First-principles data

HSE06 run on EuTa6O16 in Amm2 finished: theoretical Eg^dir = 1.03 eV
HSE06 run on Cu2O24P6TeTi3 in #146 finished: theoretical Eg^dir = 2.12 eV, bandgap calculated with spin–orbit coupling (SOC) = 2.09 eV, theoretical Eg^dir (with SOC) = 2.09 eV
r2SCAN run on KO3 in #140 finished: theoretical Eg^dir = 1.74 eV
HSE06 run on GaInNiO4 in #74 finished: theoretical Eg^dir = 2.87 eV